We ran BEEF-vdW on K3Mo10O30 (C2/m) and found that its magnetic moment per atom is 0.00 μ_B/atom.
We ran PBE0 on orthorhombic BiO4Ta (remark: of the electrons alone, at long wavelengths) and found that its refractive index is 2.22 and its optical anisotropy Δn is 0.0475.